Simulation summary

* zinc-blende aluminum arsenide, B on the As site (BAs), under the most favourable growth conditions for the dopant, Δμ_B = -0.09 eV and Δμ_As = -1.25 eV relative to the elemental phases: r2SCAN with HSE06 band edges + a polaron self-interaction correction (remark: not checked against measurements) E_f(q = -1, EF = E_VBM) 3.35 eV
* amorphous InGaZnO_x (In/Ga/Zn molar ratio 5/1/3), O atom (bonded to 2 In and 2 Zn; 2.84 Å from the defect) at an O vacancy (charge +2; the missing O was bonded to 1 Ga and 2 Zn; nearest metals Zn at 2.4 Å, Ga at 2.5 Å, Zn at 2.7 Å, Zn at 3.0 Å and Zn at 3.4 Å): r2SCAN (remark: not checked against measurements; a learned potential made the glass; includes a lasting rearrangement of the glass; without the cell's charged background, about 0.2 eV higher per unit of positive charge; with the core hole its sign may differ) O 1s BE shift (initial state only) vs. mean O BE of the defect-free film 0.65 eV, O 1s binding energy shift in the initial-state approximation, relative to the same atom without the defect 0.40 eV
* reaction of Ni(CH₂CHCH₂)₂ with SiH₄ to form Ni(CH₂CHCH₂)(SiH₃) and CH₃CHCH₂ in the gas phase: PW6B95-D3(BJ)//ωB97X-D3(BJ) (remark: not checked against measurements) enthalpy change of the reaction at 298 K 97.1 kJ mol⁻¹
* zinc-blende GaAs (space group F-43m), vacancy of As next to interstitial H, charge +1, spin 1/2, about Cs symmetry, nucleus: As with 4 Ga at 2.44 to 2.48 Å, 2.48 Å from the atom with the most spin, mean of 2 alike: DD-PBE0 on HSE06 geometries (remark: this charge is never the stable one; the isotropic part lacks core polarization) isotropic part of the ⁷⁵As hyperfine interaction 57.4 MHz, ⁷⁵As anisotropic hyperfine constant b (A∥ = a + 2b) 10.8 MHz